## diamond cubic Si (Fd-3m), interstitial Mn, charge 0, spin 3/2, about C3v symmetry, nucleus: Si with 4 Si at 2.34 to 2.42 Å and 1 Mn at 2.43 Å, 2.43 Å from the atom with the most spin, mean of 3 alike
DD-PBE0 on HSE06 geometries results
local spin population from Voronoi analysis: 0.049 electrons

## monoclinic hafnium dioxide, Cr atom occupying a Hf lattice site, charge 0, spin 1, about C1 symmetry, nucleus: Hf with 7 O at 2.03 to 2.24 Å, 3.09 Å from the atom with the most spin
r2SCAN on HSE06 geometries results
local spin population from Voronoi analysis: 0.005 electrons

## β-trisilicon tetranitride, B-B pair (B_Si–B_Si), charge -1, spin 1/2, about Cs symmetry, nucleus: Si with 4 N at 1.73 to 1.76 Å, 3.28 Å from the atom with the most spin, mean of 4 alike
hybrid DFT (HSE06) results
local spin population from Voronoi analysis: 0.000 electrons
d-orbital spin population in the atom's PAW sphere: 0.001 electrons

## 4H-carborundum, F-P pair (F_C–P_Si), 4H polytype, charge +1, spin 1/2, on the hexagonal site of Si and the quasi-cubic site of C, about C1 symmetry, nucleus: Si with 4 C at 1.88 to 1.89 Å, 2.94 Å from the atom with the most spin
PBEsol on HSE06 geometries results
local spin population from Voronoi analysis: 0.028 electrons

## α-quartz silicon dioxide, C-C pair (C_O–C_O), charge -1, spin 1/2, about C1 symmetry, nucleus: Si with 3 O at 1.63 to 1.66 Å and 1 C at 1.80 Å, 2.83 Å from the atom with the most spin
DD-PBE0 on HSE06 geometries results
local spin population from Voronoi analysis: 0.035 electrons